Computed values

compound; space group; case; functional; remark; result
WIr3Co2; -; (110) film, about 8 Å thick (on the ordered crystal's own axes); BEEF-vdW; -; computed energy band gap 0.00 eV
Pd₃Cu₁₃; Amm2; neutral interstitial B (Bᵢ), 32-atom cell; SCAN+rVV10; -; electronic DOS in a window of about ±0.4 eV centered on the Fermi energy 0.280 states/eV per atom
(11-20)-oriented TlMnAsI₆ surface; P312; 3.7 Å film; HSE06; -; computed energy band gap 2.27 eV
CaYPt₂; P4/mmm; -; PET-OMat-S (machine-learned potential); -; "GH 29.60 GPa; Hill Young's modulus EH 78.73 GPa; elastic modulus C11 114.8 GPa; elastic modulus C12 64.48 GPa; elastic modulus C13 57.10 GPa; elastic modulus C33 108.8 GPa"
LaYbH2O4; Pm; -; HSE06; -; effective mass of electrons 0.51 m0
Ca₂NCl; P6₃/mmc; neutral vacant Cl site (Va_{Cl}), 32-atom cell, from the pure elements; MS1; doubtful: it includes the strain energy of another functional's geometry; formation enthalpy 4.51 eV
lithium-intercalated graphite (LiC₆); -; (10-10) surface, 7.5 Å film; LDA; -; electronic DOS in a window of about ±0.2 eV centered on the Fermi energy 0.320 states/eV per atom
(11-20)-oriented IrF₃ surface; R-3c; 12.4 Å film; HISS+SOC; -; E_vac − E_VBM 8.47 eV
(11-20)-oriented KCrSeTe surface; R3m; 7.9 Å film; PBEsol; -; surface energy γ 0.50 J m-2
Y₂Cu₃Zn₄Al; P-4m2; substitutional Pb on the Al site (Pb_{Al}), 1 in 4; r²SCAN+SOC; -; electronic DOS in a window of about ±0.4 eV centered on the Fermi energy 0.503 states/eV per atom
A15 Mo₃Ge; Pm-3n; substitutional Sn on the Mo site (Sn_{Mo}), 1 in 24; r²SCAN; -; "unit-cell edge length a 4.959 angstrom; ⟨dNN⟩ (dopant site, 14-fold coordination) 2.924 angstrom; per-atom volume change ΔV/V0 1.508 %"
Mg₂SnGeN₄; Pc; -; HSE06+BSE; -; 589 nm refractive index with excitonic contributions included 2.396
(110)-oriented TiNb₂Mo₃ surface; P4/mmm; 9.0 Å film; r²SCAN; -; surface energy γ 2.51 J m-2
BaSrCu₂S₂F₂; P4mm; neutral vacant F site (Va_{F}), 32-atom cell; HSE06; doubtful; total spin magnetic moment of the cell 1 μB
Cu4MnSe4; I-42m; neutral Cu interstitial, 36-atom cell, from the pure elements; r²SCAN; -; formation enthalpy 0.26 eV
ordered Na₀.₂₅Li₀.₇₅N₃; C2/m; -; BLYP+D3; doubtful: it includes the strain energy of another functional's geometry; E_form -0.28 eV atom⁻¹
Ba₄Ca₄Zn₃Cd; Cm; -; r²SCAN; -; "mean bond length at the Zn site for 2-fold coordination 2.692 angstrom; mean bond length at the Cd site for 2-fold coordination 2.839 angstrom"
ordered ZnSe₀.₆Te₀.₄; R3m; -; BLYP; -; computed energy band gap 0.39 eV
MgAsSe₃; R-3; -; rev-vdW-DF2; -; E_form -0.50 eV atom⁻¹
Ag7In3; C2/m; (100) surface, 14.6 Å film; r²SCAN; -; "mean nearest-neighbor separation 2.894 angstrom; slab thickness d between the centres of the outermost atoms 13.39 angstrom; min. internuclear distance 2.816 angstrom"
MgHg₃Zn₂Te₆; P3m1; neutral Hg self-interstitial (Hgᵢ), 36-atom cell, from the pure elements; HSE06; doubtful: it includes the strain energy of another functional's geometry; formation enthalpy 1.87 eV
Au₃Ag₂Bi₃; P6₃/mcm; substitutional Cd on the Ag site (Cd_{Ag}), 1 in 8; PBEsol; -; electronic DOS in a window of about ±0.4 eV centered on the Fermi energy 0.368 states/eV per atom
(11-20)-oriented δ-Pd₂Al₃ surface; -; 6.3 Å film; r²SCAN+D3(BJ); -; vacuum work function 4.69 eV
CaMn₂I₆; P-31m; substitutional S on the I site (S_{I}), 1 in 18; HSE06; -; "computed width of the largest electronic gap close to EF 2.674 eV; total spin magnetic moment of the cell 29 μB; largest atomic spin magnetic moment 4.550 μB"
Ni₄AuS₈; F-43m; substitutional Fe on the Au site (Fe_{Au}), 1 in 4; HSE06; -; electronic DOS in a window of about ±0.4 eV centered on the Fermi energy 0.314 states/eV per atom
MgTa₂N₄; Cmcm; neutral vacant Ta site (Va_{Ta}), 42-atom cell; HSE06; doubtful; total spin magnetic moment of the cell 5 μB
Zr3Ir2RhAl3; P-62m; (10-10) surface, 6.1 Å film; r²SCAN; -; "mean nearest-neighbor separation 2.576 angstrom; slab thickness d between the centres of the outermost atoms 4.617 angstrom; min. internuclear distance 2.475 angstrom"
Hf₂TiVTa₄Ge₄; Amm2; -; HSE06; -; "electronic DOS in a window of about ±0.4 eV centered on the Fermi energy 0.305 states/eV per atom; ω_max(Γ) of the simulation cell 278.3 cm^-1"
CoPt4; -; (10-11) film, about 7 Å thick ({733} on the underlying cubic axes), with Pd for the outermost Pt; PBEsol; -; computed energy band gap 0.00 eV
PbFCl-type PbFI; -; nanosheet, 1 layer; r²SCAN+rVV10; -; "mean nearest-neighbor separation 2.817 angstrom; thickness between the outermost atoms 6.135 angstrom; unit-cell edge length a 4.173 angstrom"
Zr3PTe14; P1; far pair; r²SCAN+D3(BJ); doubtful: the cells may differ in a second way, such as a distortion that only some of them made, so their differences needn't come from the stated change; defect–defect interaction energy (negative if attractive) -0.043 eV
BeZnTe2; Cm; -; mTASK; doubtful; effective mass of electrons 0.28 m0